Simulation summary

| compound | space group | case | theory | remark | result |
|---|---|---|---|---|---|
| Ga4Sr3O9 | P-1, no. 2 | H_i | DD-RSH-CAM | - | trap level Et − Ev (−/+) 5.36 eV; trap depth Ec − Et (−/+) 1.40 eV |
| ZrHfO4 | Pc, no. 7 | La_Hf-Y_Hf complex, atomically ordered alloy | HSE06 | - | trap level Et − Ev (2−/0) 1.16 eV; trap depth Ec − Et (2−/0) 4.42 eV |
| ZnHgTe2 (001) | I-42d, no. 122 | terminated by Zn (out of HgZn), with 2 Te beneath, from the bulk band edges | HSE06 | - | CBM depth below vacuum 4.22 eV |
| SnBeAg2S4 | I-4, no. 82 | Al_Be | HSE06 | further charges may be stable | trap level Et − Ev (0/+) 2.04 eV; trap depth Ec − Et (0/+) 0.03 eV |